DFT results

La5IrS4 in I4/m, Ir-193 Moessbauer spectrometry | r2SCAN+rVV10 | nuclear quadrupole splitting of Ir: -5.49 mm/s | principal component of the electric field gradient at the iridium site: -35.6 ×10²¹ V/m² | EFG asymmetry parameter η at the Ir site: 0.00
Ni4Rh2Pt3 in C2/m | r2SCAN + SOC | Rh orbital magnetic moment (spin quantization axis along [0.72 0 1]): 0.040 μB | Rh orbital magnetic moment (spin quantization axis along [−0.23 0 1]): 0.044 μB
BaIr4In2Ge4 in I-42m, Ir-193 Moessbauer spectrometry | r2SCAN | nuclear quadrupole splitting of Ir: -2.49 mm/s | principal component of the electric field gradient at the iridium site: -16.1 ×10²¹ V/m² | EFG asymmetry parameter η at the Ir site: 0.16
Al3AsSe3 in Cm | r2SCAN+rVV10 | Al a-axis RMS displacement at 298 K: 0.100 Å | rms vibrational amplitude of Al in the b direction at 298 K: 0.099 Å | √⟨u_c²⟩ of Al at 298 K: 0.100 Å | As a-axis RMS displacement at 298 K: 0.089 Å | rms vibrational amplitude of As in the b direction at 298 K: 0.093 Å | √⟨u_c²⟩ of As at 298 K: 0.092 Å
trigonal SrZn2As2(0001)/orthorhombic BiF3(100) stack | r2SCAN+rVV10 with HSE06 band edges (remark: this method missed its lab check) | conduction-band offset (SrZn2As2 minus BiF3): -0.02 eV
C2/m BiS2(10-1) on I-42d MgSiAs2(001) | r2SCAN+rVV10 with HSE06 band edges (remark: this method missed its lab check) | conduction-band offset (BiS2 minus MgSiAs2): -0.92 eV
NpAs in Fm-3m | r2SCAN | magnetic moment: 1.98 μB/atom
PbCN2 in Pnma | r2SCAN + SOC | intrinsic Seebeck coefficient along the a axis at 900 K: 105 μV K⁻¹ | thermoelectric power of the undoped crystal parallel to the b axis at 900 K: -548 μV K⁻¹ | undoped c-axis Seebeck coefficient at 900 K: -634 μV K⁻¹
MoIr2Al8 in Immm | r2SCAN | Ir quadrupolar coupling constant C_Q (absolute value): 303 MHz | Ir NQR frequency ν_NQR (highest line): 174 MHz
ThPSe in P4/nmm | r2SCAN + SOC (remark: The undoped crystal's own electrons and holes change the coefficient by 10 μV/K or more up to 10²¹ per cm³ at 300 K, up to 10²¹ at 600 K and up to 10²¹ at 900 K, and the second set's often at heavier doping and lower temperature too. Those values hang on the overlap, and on giving electrons and holes the same relaxation time. r2SCAN can close a real gap) | undoped Seebeck coefficient at 300 K in the density-of-states scattering model: 2 μV K⁻¹
YAsTe in Pnma, electrons | r2SCAN + SOC (remark: The undoped crystal's own electrons and holes change the coefficient by 10 μV/K or more up to 10²⁰ per cm³ at 300 K, up to 10²⁰ at 600 K and up to 10²⁰ at 900 K, and the second set's often at heavier doping and lower temperature too. Those values hang on the overlap, and on giving electrons and holes the same relaxation time. r2SCAN can close a real gap. HSE06 gives these bands no gap) | Seebeck coefficient S at T = 300 K and doping concentration 1e+20 cm⁻³: -8 μV K⁻¹
BiBr2Cl in C2/m | r2SCAN+rVV10 | Bi-projected ⟨ω_ph⟩: 80 cm^-1 | Br-projected ⟨ω_ph⟩: 93 cm^-1 | Cl-projected ⟨ω_ph⟩: 142 cm^-1
Ti3CoAu in Cmcm, Au-197 Moessbauer spectrometry | r2SCAN | nuclear quadrupole splitting of Au: -1.55 mm/s | principal component of the electric field gradient at the gold site: -14.4 ×10²¹ V/m² | EFG asymmetry parameter η at the Au site: 0.26
SrAuBi3 in Pmn21 | r2SCAN+rVV10 | principal component of the electric field gradient at the gold site: 6.23 ×10²¹ V/m² | EFG asymmetry parameter η at the Au site: 0.92
PdAuF5 in P-1, 197Au Mössbauer spectrum | r2SCAN | nuclear quadrupole splitting of Au: -1.87 mm/s | principal component of the electric field gradient at the gold site: -17.6 ×10²¹ V/m² | EFG asymmetry parameter η at the Au site: 0.10
vanadium monotelluride in P4/nmm | r2SCAN | Weiss temperature: -916 K; vs observed: VTe (phase not stated): Curie-Weiss temperature 0 K
Hf3Mn2Ga6 in Pmmn | r2SCAN + SOC | orbital magnetic moment of manganese with spins along c: 0.003 μB | manganese orbital moment m_orb for S ∥ a: 0.017 μB
Fe6CoPt in R-3m | r2SCAN + SOC | platinum orbital moment m_orb for S ∥ a: 0.129 μB
Be2(BO3)F in R-3c, T/K = 300 | r2SCAN | wavenumber below which vibrational modes carry 50% of the heat current: 192 cm^-1 | wavenumber below which vibrational modes carry 90% of the heat current: 549 cm^-1
Ti2VAl3 in Cmmm | r2SCAN + SOC | orbital magnetic moment of titanium with spins along c: -0.011 μB
Ba2SrAs in R3m | r2SCAN+rVV10 | As quadrupolar coupling constant C_Q (absolute value): 28.2 MHz | As NQR frequency ν_NQR (highest line): 14.1 MHz
Te2SO7 in Pmn21 | r2SCAN+rVV10 | upper limit of the intrinsic coercive field: 66.6 MV/cm
RbSbBrF3 in P-1, substitutional Sn impurity at the Sb site (Sn(Sb)), in the growth limit that most favours this defect | r2SCAN with HSE06 band edges (remark: further charges may be stable) | E_form (E_F at midgap): 0.52 eV
trimanganese silicide in Pmm2 | r2SCAN + SOC | magnetocrystalline anisotropy energy per unit volume: 0.0007 MJ/m³ | magnetic anisotropy energy (MAE): 0.0001 meV per magnetic atom
BaSr2O3 in Immm, Ba self-interstitial (Ba(i)), in the growth limit that most favours this defect | r2SCAN with HSE06 band edges | formation energy E_f of the defect with charge +2 for a Fermi level at the top of the valence band: -0.79 eV
Sr2BiIrO6 in P21/c | r2SCAN | net spin magnetisation including spin-orbit coupling: 0.33 μB per formula unit
FeCrF6 in R-3 | r2SCAN + SOC | orbital magnetic moment of iron with spins along c: 0.014 μB | iron orbital moment m_orb for S ∥ a: 0.015 μB
Ti6Pd5Pt in Immm | r2SCAN | principal component of the electric field gradient at the platinum site: -7.60 ×10²¹ V/m² | EFG asymmetry parameter η at the Pt site: 0.05
MgNb2O4 in Pbcm | HSE06 + SOC | intrinsic conductivity per unit relaxation time (σ/τ) at T = 900 K: 3e-05 ×10¹⁸ per Ω m s
Cs2PbMnBr6 in P-3m1 | r2SCAN + SOC | orbital magnetic moment of manganese with spins along c: 0.014 μB | orbital magnetic moment of manganese with spins along [110]: 0.014 μB
MgPt4In3 in I4/mmm | r2SCAN | principal component of the electric field gradient at the platinum site: -12.6 ×10²¹ V/m² | EFG asymmetry parameter η at the Pt site: 0.04
MgPSeS2 in C2/m | r2SCAN+rVV10 | Mg RMS displacement per axis at 0 K: 0.061 Å | P RMS displacement per axis at 0 K: 0.046 Å | Se RMS displacement per axis at 0 K: 0.044 Å | S RMS displacement per axis at 0 K: 0.054 Å